1. otherwise hydrogen-terminated Ge(001) 2x1 surface, reaction GeH3SiH3(g) → GeH2SiH3* + H* (dissociative adsorption) at the two atoms of one dimer (bare Ge and bare Ge), 2.56 nm² cell: r2SCAN+rVV10 d(Ge-Ge) of the new bond, product 2.43 Å, bond distance of the new H-Ge bond in the product state 1.54 Å